Simulation summary

According to DD-r2SCANH, the calcium magnesium oxide Ca3MgO4 (space group #65) has a calculated band-gap energy of 7.07 eV.

At the PBEsol level, CuCdGaS3 (space group Cm) (-1.5% biaxial strain in the (001) plane) shows a calculated band-gap energy of 0.26 eV.